Simulation summary

chlorinated monoclinic HfO2(-111), with 9.2 Cl per nm², top Hf atom (originally bonded to 4 O and 3 Cl) carrying 2 THF, 1.31 nm² cell | r2SCAN+rVV10 (remark: a state may be metastable; crowded by its periodic images; includes the strain of a crowded layer) | Hf Bader charge: 2.56 e | total ligand charge by Bader partitioning: 0.18 e | outward displacement of the Hf atom: 4.53 Å | shortest Hf-surface bond distance, d_min: 2.54 Å | number of unbroken bonds between the Hf atom and the surface: 1
bare monoclinic HfO2(-111), top Hf atom (originally bonded to 6 O) carrying 2 Me2amd (the surface has 2 H on its O atoms; Me2amd = N,N'-dimethylacetamidinate), 1.31 nm² cell | r2SCAN+rVV10 (remark: a state may be metastable) | Hf Bader charge: 2.64 e | total ligand charge by Bader partitioning: -1.26 e | outward displacement of the Hf atom: 1.44 Å | shortest Hf-surface bond distance, d_min: 1.97 Å | number of unbroken bonds between the Hf atom and the surface: 3
amorphous form of HfF4, top Hf atom (originally bonded to 6 F) carrying 1 OCH3 (the surface has 1 F fewer), 1.39 nm² slab cell | r2SCAN+rVV10 (remark: one site of one small amorphous model) | Hf Bader charge: 2.82 e | total ligand charge by Bader partitioning: -0.54 e | outward displacement of the Hf atom: 0.02 Å | shortest Hf-surface bond distance, d_min: 2.09 Å | number of unbroken bonds between the Hf atom and the surface: 4